Compound  Symmetry  Case  Functional  Remark  Result
monoclinic HfO2  P21/c  Al on Hf's site next to W on Hf's site, charge -1, spin 1, about C1 symmetry, nucleus: O with 2 Hf at 2.04 to 2.11 Å and 1 W at 2.08 Å, 2.08 Å from the atom with the most spin  r²SCAN on HSE06 geometries  -  ¹⁷O NQCC -2.66 MHz; Voronoi atomic spin population ρ 0.083 electrons
ferroelectric LiTaO3  R3c  Ga on Ta's site  DD-RSH-CAM  the carriers may be the host's own; a charge may not be stable  (+3/+4) level relative to the valence band maximum 0.49 eV